First-principles data

* MgIn2S4 (Fd-3m), (211) surface: r2SCAN+rVV10 surface energy 0.76 J/m²
* rhombohedral Ba3SnSi3Se (R3c, No. 161), (11-26) surface: r2SCAN+rVV10 (remark: perhaps lowered by a distortion) surface energy 0.61 J/m²
* orthorhombic Mg4Mo6O15 (Fmm2, No. 42), (110) surface: r2SCAN meta-GGA (remark: may be polar) surface energy 1.51 J/m²
* LiVMoO6 (P-1), (001) surface: r2SCAN meta-GGA surface energy 0.31 J/m²
* orthorhombic Ta4V3WSi16 (P222, No. 16), (001) surface: r2SCAN meta-GGA surface energy 2.14 J/m²
* L12 Ni3Pt (Pm-3m), (221) surface: r2SCAN meta-GGA surface energy 2.11 J/m²
* cubic PaIrSn (F-43m, No. 216), (100) surface: r2SCAN meta-GGA (remark: may be polar) surface energy 1.50 J/m²
* TiSbTe (Immm), (011) surface: r2SCAN meta-GGA surface energy 0.40 J/m²
* monoclinic Pt3AlGeSi (P21/c, No. 14), (100) surface: r2SCAN meta-GGA surface energy 1.18 J/m²
* tetragonal La32BTe23 (I-4, No. 82), (103) surface: r2SCAN+rVV10 surface energy 0.94 J/m²
* orthorhombic Y2Cu2O5 (Pna21, No. 33), (102) surface: r2SCAN+U+rVV10 (remark: may be polar) surface energy 1.40 J/m²
* monoclinic SnIrBr5 (P21, No. 4), (10-2) surface: r2SCAN meta-GGA surface energy 0.03 J/m²
* Ca24Mg7PtO32 (C2/m), (100) surface: r2SCAN meta-GGA surface energy 0.74 J/m²
* cubic BaIr4Sb12 (Im-3, No. 204), (100) surface: r2SCAN+rVV10 surface energy 0.77 J/m²
* tetragonal CsAg7Bi8F32 (I4/mmm, No. 139), (213) surface: r2SCAN meta-GGA (remark: perhaps lowered by a distortion) surface energy 0.35 J/m²
* tetragonal NaLi4Mg4Zn5BeAl5Te20 (I-4, No. 82), (310) surface: r2SCAN meta-GGA (remark: may be polar) surface energy 0.42 J/m²